DFT results

PBE gives Ti4Ta3VC8 in C2/m (remark: doubtful: the average over energy may be far from the value at the Fermi level itself, and can even change the other way) a density of states N(E) averaged over approximately EF ± 0.4 eV of 0.349 states/eV per atom.